Calculated properties

Mo(PF3)3(ads) on Si-terminated MoSi2(112), tetragonal phase / rev-vdW-DF2 / shortest bond from adsorbate Mo to surface Si 2.72 Å / shortest bond from adsorbate Mo to surface Mo 3.37 Å / longest Mo-P bond length within the adsorbate 2.35 Å / longest F-P bond length within the adsorbate 1.60 Å
MoO(OH)Cl2 adspecies on the Si termination of Mo3Si(110) / rev-vdW-DF2 / shortest bond from adsorbate Mo to surface Si 2.41 Å / shortest bond from adsorbate Mo to surface Mo 2.84 Å / shortest bond from adsorbate Cl to surface Mo 2.63 Å / shortest bond from adsorbate O to surface Si 1.74 Å / shortest bond from adsorbate O to surface Mo 2.15 Å / longest Mo-Cl bond length within the adsorbate 2.66 Å